| Compound | Symmetry | System | Theory | Remark | Rh 3d BE shift referenced to the rhodium-on-hafnium defect with charge -1 [eV] |
|---|---|---|---|---|---|
| monoclinic HfO2 | P21/c | interstitial Rh, charge +3, atom: Rh with 6 O at 2.01 to 2.16 Å and 2 Hf at 2.59 Å, part of the defect | PBEsol ΔSCF on r²SCAN geometries | such values missed their lab check, which had only other elements; less sure, as charge may have moved towards the hole | 1.79 |